DFT results

HSE06 (relaxed in HSE06) run on oxygen vacancy in low-density amorphous InGaZnO4 (4.75 g/cm³), 168-atom sample no. 2, Fermi level at the conduction band minimum, against ½O2 (remark: a learned potential made the glass; not checked against measurements; the highest saddle's energy is only estimated) finished: E_form,min + E_mig (long-range), charge +2 = 4.81 eV